With DFT (r2SCAN), we obtain for BaIrGa2 (space group P63/mmc) a density of states within about 0.2 eV of the Fermi level of 0.712 states/eV per atom and an energy relative to the Cmcm structure of 9.34 meV/atom.
Calculations on Nb4W5 (space group I4/mmm) (+1.2% uniaxial strain along [110]) with PET-OMAD-S (machine-learned potential) yield a volume of 16.5 Å³/atom.
With PET-OMat-S (machine-learned potential), we obtain for YCuSi (space group P4/nmm) a shear modulus (Hill average) of 55.12 GPa, a Young's modulus (Hill average) of 137.2 GPa, an elastic constant C11 of 160.8 GPa, an elastic constant C12 of 37.74 GPa, an elastic constant C13 of 65.68 GPa and an elastic constant C33 of 146.1 GPa.
Calculations on TaW₆ (space group C2/m) with GFN1-xTB (tight binding) yield a lowest optical phonon at the zone centre (negative if imaginary) of 89.82 cm⁻¹.
With DFT (r2SCAN), we obtain for Li₂ScAlO₄ (space group R3̄m) a density of 2.786 g/cm³, a mean distance to the nearest neighbour of 1.831 Å, a lattice constant a of 3.037 Å, a lattice constant c of 67.05 Å and a mean distance from the Li site to its 2 nearest neighbours of 1.764 Å.
With rSCAN, we obtain for Mg2Cu (space group Fm-3m) (on the lattice of Mg2Ni) a density of states within about 0.2 eV of the Fermi level of 0.433 states/eV per atom and a mean Fermi velocity of 10.06 10⁵ m/s.
Calculations on Mg₂Hf₂SbAs (space group Cmcm) (+1% (001) biaxial strain) with PET-OMat-S (machine-learned potential) yield an energy relative to the unstrained cell of 2.008 meV/atom and a mean in-plane stress, positive in tension of 1.451 GPa.
Calculations on HfZr₂S₅Te (space group P1) (+1% (001) biaxial strain) with LC-ωPBE yield a calculated smallest direct gap of 6.566 eV.
Calculations on InAl₃P₄ (space group I4/mmm) with hybrid DFT (HSE06) yield a density of states within about 0.2 eV of the Fermi level of 0.320 states/eV per atom.
Calculations on a two-dimensional structure of WReSeS₃ (+2% uniaxial strain along the shortest lattice vector, other dimensions fixed) with PET-OMAD-S (machine-learned potential) yield an energy relative to the unstrained cell of 3.295 meV/atom and a uniaxial stress, positive in tension of 1.873 N/m.
Calculations on RbUO₃Cl (space group P2₁/m) (+1% [100] uniaxial strain) with SOGGA11-X yield a calculated band gap of 6.25 eV.
Calculations on Na₂HI (space group P4/mmm) with DFT (r2SCAN) yield a volume of 27.4 Å³/atom.
With SevenNet-l3i5+D3(BJ) (machine-learned potential), we obtain for HfSn₄Se₁₀ (space group P3̄m1) (-0.75% (0001) biaxial strain) a volume of 25.7 Å³/atom.
Calculations on C₉H₅N (space group P1̄) (+1.5% biaxial (001) strain at constant perpendicular cell length) with HLE16 (remark: doubtful) yield an electron effective mass of 3.93 m_e.
With DFT-PBEsol, we obtain for Sr₃CdO₄ (space group Pm3̄m) a volume of 15.8 Å³/atom.
Calculations on Sb4TeSe3I4 (space group P3m1) with r2SCAN+D4 yield a formation energy of -0.42 eV/atom.